Calculated properties

Rb2SnBr4 (P4/mmm) / r2SCAN+rVV10 / net spin moment: 0.00 μ_B/atom
Sn3Tl4O8 (P-3m1) / r2SCAN / net spin moment: 0.00 μ_B/atom
TlNa2SbS4 (P-421c) / r2SCAN+rVV10 / net spin moment: 0.00 μ_B/atom
PbSr2Se3 (P4/mmm) / r2SCAN+rVV10 / net spin moment: 0.00 μ_B/atom
GaZn2CuS4 (P-42m) / r2SCAN / net spin moment: 0.00 μ_B/atom
MgRuB (P6222) / r2SCAN / net spin moment: 0.00 μ_B/atom
ZnCs2SiTe4 (C2) / r2SCAN+rVV10 / net spin moment: 0.00 μ_B/atom
WOI3 (Immm) / r2SCAN / net spin moment: 0.00 μ_B/atom
In2Ba (Imma) / PBEsol / net spin moment: 0.00 μ_B/atom
Ni2TlS3 (R-3m) / r2SCAN / net spin moment: 0.00 μ_B/atom
Hg2SO4 (C2) / HSE06 / net spin moment: 0.00 μ_B/atom
Cd(OH)2 (cadmium dihydroxide) (P21) / rev-vdW-DF2 / net spin moment: 0.00 μ_B/atom
Sr2NaSbO (Pmma) / r2SCAN / net spin moment: 0.00 μ_B/atom
La3SiH4 (P4/mmm) / r2SCAN / net spin moment: 0.00 μ_B/atom
AcLiSb2Se (P21/m) / r2SCAN+rVV10 / net spin moment: 0.00 μ_B/atom
WMgSr2N4 (I-4) / r2SCAN / net spin moment: 0.00 μ_B/atom
Ag2Cs2Cl (P4/mmm) / vdW-DF3-opt2 / net spin moment: 0.00 μ_B/atom
SnPb2TlAu2 (P-4m2) / PBEsol / net spin moment: 0.00 μ_B/atom
AlAgMg2 (I4/mmm) / r2SCAN / net spin moment: 0.00 μ_B/atom
Zn2Ir5SiB2 (P4/mbm) / r2SCAN / net spin moment: 0.00 μ_B/atom
In3Cu3Se4Br4 (P-4) / r2SCAN / net spin moment: 0.00 μ_B/atom
Ba2AsI (R-3m) / r2SCAN+rVV10 / net spin moment: 0.00 μ_B/atom
OsK2O2Cl4 (I4/mmm) / rev-vdW-DF2 / net spin moment: 0.00 μ_B/atom
Au2NaSb (Fm-3m) / r2SCAN / net spin moment: 0.00 μ_B/atom